Computed values

At the MACE-MPA-0 (machine-learned potential) level, a neutral Hf vacancy (site 1 of 2) in Hf2GeSiO8 (space group C2) (24-atom cell, from the pure elements) shows an E_form of 16.5 eV.
According to PET-OMat-S (machine-learned potential), a neutral Ga-on-B antisite in Ga4BAs5 (space group I-4) (40-atom cell, from the pure elements) has an E_form of -0.8 eV.